ωB97M-V/SMD//B3LYP-D4 run on breaking of the silicon–oxygen bond of Si(OSiH3)3-OH, a cluster mimicking SiO2, by the F⁻ anion with the NH4⁺ cation in water, 3 extra explicit H2O, [preassociated etchant] = 1 M, associative mechanism (remark: this method missed its lab check) finished: zero-point part of the Gibbs energy barrier at 25 °C = 4.9 kJ/mol, thermal enthalpy part of the Gibbs energy barrier at 25 °C = 0.7 kJ/mol, entropic (-TΔS) part of the Gibbs energy barrier at 25 °C = 53.2 kJ/mol